Bi2GeO5 (Cmc21), In on the Ge site / r2SCAN, against HSE06's band edges / In's acceptor level above the valence-band top 0.71 eV / defect's deepest level, from the nearer band edge 0.71 eV
GeAs (P63/m), In on the Ge site / r2SCAN, against HSE06's band edges / In's acceptor level above the valence-band top 0.51 eV / defect's deepest level, from the nearer band edge 0.51 eV
Ge7As6 (C2/m), In on the Ge site / r2SCAN, against HSE06's band edges / In's acceptor level above the valence-band top 0.39 eV / defect's deepest level, from the nearer band edge 0.39 eV